Mg2Ir5InB2 (space group P4/mbm) by DFT (r2SCAN) → reflectance (450 nm) 46 %, reflectance (550 nm) 46 %, reflectance (633 nm) 46 %, reflectance (650 nm) 46 %
TiNb4Mn5 (space group P4/mmm) by DFT (r2SCAN) → permittivity at 633 nm (ε1) 19, permittivity at 633 nm (ε2) 45
Mg5SnO4(BO3)2 (space group C2/m), 119Sn Mössbauer spectrum by DFT (r2SCAN) → mean isomer shift against CaSnO3 or SnO2 0.19 mm/s
ZrTiCu2Ge4 (space group P4mm) by DFT (r2SCAN) → mean interband ε2 from 800 to 2500 nm 31
La7Pd2Zn (space group P4/mbm) by DFT (r2SCAN) → mean Bader basin volume (La) 30.4 Å³, mean Bader basin volume (Pd) 31.4 Å³, mean Bader basin volume (Zn) 32.3 Å³
Tl3Sc2PuTe6 (space group C2/m) by r2SCAN+rVV10 → energy of formation -1.1 eV per atom
BaMg2AuGa (space group I4mm) by DFT (r2SCAN) → volume 25 Å³ per atom
LaRhPdIn (space group P-3m1) by DFT (r2SCAN) → states at the Fermi level per eV per atom of its element (La 5d) 0.71, states at the Fermi level per eV per atom of its element (La 4f) 0.055, states at the Fermi level per eV per atom of its element (Rh 4d) 0.38, states at the Fermi level per eV per atom of its element (Pd 4d) 0.16, states at the Fermi level per eV per atom of its element (In 5s) 0.044, states at the Fermi level per eV per atom of its element (In 5p) 0.49